HfRhNiSn in No. 216
functional: HSE06
elastic stiffness constant C44: 61.24 GPa
polycrystalline Poisson's ratio ν (Hill average): 0.398

HfRu₂Ge in No. 225
functional: MS2
calculated band-gap energy: 0.2 eV

BaSr₃H₄P₄ in No. 44
functional: DD-r²SCANH+SOC
calculated minimum direct band gap: 2.479 eV

LuMo₂Si₂ in No. 139
functional: HSE06
calculated band-gap energy: 0.0 eV